Computed values

GGA-PBEsol run on Cu₂GeHgS₄ in Ama2 finished: density of states within about 0.4 eV of the Fermi level = 0.336 states/eV per atom
SOGGA run on SSe₃V₂ in Pmm2 finished: density of states within about 0.4 eV of the Fermi level = 0.468 states/eV per atom, spin polarisation near the Fermi level = -19.30 %, largest spin moment on one atom = 0.896 μB
LAK run on Au₂Ca₃Sb₄Zn₂ in P-3m1 finished: density of states within about 0.4 eV of the Fermi level = 0.108 states/eV per atom
GGA-PBEsol run on In₃PbRu₂ in Pmma finished: density of states within about 0.4 eV of the Fermi level = 0.592 states/eV per atom, shear modulus (Hill average) = 52.47 GPa, Young's modulus (Hill average) = 135.3 GPa, highest zone-centre vibration of the computed cell = 234.4 cm⁻¹, energy relative to the Fmmm order = 2.019 meV/atom, Poisson's ratio (Hill average) = 0.290
GW (G₀W₀@PBE) run on fcc Zr finished: density of states within about 0.4 eV of the Fermi level = 1.446 states/eV per atom
SOGGA run on CoCu₁₆Ru in C2/m finished: density of states within about 0.4 eV of the Fermi level = 0.683 states/eV per atom, spin polarisation near the Fermi level = -29.89 %, largest spin moment on one atom = 1.366 μB
r²SCAN run on Co₂Mn₂TiZr in Pc (remark: doubtful) finished: density of states within about 0.4 eV of the Fermi level = 0.884 states/eV per atom, spin polarisation near the Fermi level = -18.20 %, largest spin moment on one atom = 2.430 μB
GGA-PBEsol run on Cu₄MgMnZn₂ in P4/mmm, +3% (100) biaxial strain finished: density of states within about 0.4 eV of the Fermi level = 0.369 states/eV per atom, largest spin moment on one atom = 3.465 μB, energy relative to the unstrained cell = 13.27 meV/atom, mean in-plane stress, positive in tension = 5.341 GPa
LDA run on Br₄Cl₂Rb₂V in I4/mmm, UUD spin structure finished: density of states within about 0.4 eV of the Fermi level = 0.458 states/eV per atom, spin polarisation near the Fermi level = 31.03 %, largest spin moment on one atom = 0.904 μB, energy relative to the parallel start = 13.71 meV per V atom
GGA-PBEsol run on MnFe11Ir4 in Pm-3m, +0.8% biaxial strain in the (001) plane finished: density of states within about 0.4 eV of the Fermi level = 0.993 states/eV per atom, spin polarisation near the Fermi level = 8.69 %, largest spin moment on one atom = 2.589 μB, energy relative to the unstrained cell = 1.224 meV/atom, mean in-plane stress, positive in tension = 2.159 GPa
GGA-PBEsol run on Co₂Pb₃ in P-4c2 (remark: doubtful) finished: density of states within about 0.4 eV of the Fermi level = 0.763 states/eV per atom
OFR2 run on Pd₅Pt₃V₄ in C2, +1.5% (001) biaxial strain finished: density of states within about 0.4 eV of the Fermi level = 0.811 states/eV per atom
HSE run on Ir3PtPd3Al in C2/c, on the lattice of Ni3PtPd3Al finished: density of states within about 0.4 eV of the Fermi level = 0.606 states/eV per atom
LDA run on Al₂Co₆Mg₃Si in Immm finished: density of states within about 0.4 eV of the Fermi level = 0.687 states/eV per atom
GGA-PBEsol run on Co5Al7 in Amm2, +3% shear strain between [100] and [010] finished: density of states within about 0.4 eV of the Fermi level = 0.821 states/eV per atom, spin polarisation near the Fermi level = -10.46 %, largest spin moment on one atom = 0.295 μB, energy relative to the unstrained cell = 3.806 meV/atom, shear stress = 3.250 GPa
GGA-PBEsol run on CrPd₈ in I4/mmm, spin polarization neglected finished: density of states within about 0.4 eV of the Fermi level = 1.540 states/eV per atom, energy relative to the ferromagnetic start = 340.1 meV per Cr atom
HSE run on CCd₃Hf₉N₂ in P-3m1, in the Ti₉Cd₃CN₂ lattice finished: density of states within about 0.4 eV of the Fermi level = 0.339 states/eV per atom
r2SCAN+D3(BJ) run on Pt₂SnTe₁₀V₂ in Cm finished: density of states within about 0.4 eV of the Fermi level = 0.430 states/eV per atom, spin polarisation near the Fermi level = 28.45 %, largest spin moment on one atom = 2.029 μB
N12 run on V2Ti2O7 in Fd-3m, on the lattice of Al2Ti2O7 finished: density of states within about 0.4 eV of the Fermi level = 0.378 states/eV per atom, spin polarisation near the Fermi level = 76.41 %, largest spin moment on one atom = 1.815 μB
SOGGA run on Al₅Co₂Ir₂Ni in P-1 finished: density of states within about 0.4 eV of the Fermi level = 0.432 states/eV per atom
GGA-PBEsol run on C₄Cr₂MoTa in Cm finished: density of states within about 0.4 eV of the Fermi level = 0.526 states/eV per atom, energy relative to the Pmm2 order with 44% unlike pairs = -2.940 meV/atom
HSEsol run on GeMn₁₆Pb in C2/m finished: density of states within about 0.4 eV of the Fermi level = 0.523 states/eV per atom
BLYP run on HfTa3Si2C6 in P3m1 finished: density of states within about 0.4 eV of the Fermi level = 0.262 states/eV per atom
SOGGA run on Mn3NbCd8 in P3m1, at 10 GPa finished: density of states within about 0.4 eV of the Fermi level = 0.579 states/eV per atom, spin polarisation near the Fermi level = -29.88 %, largest spin moment on one atom = 3.806 μB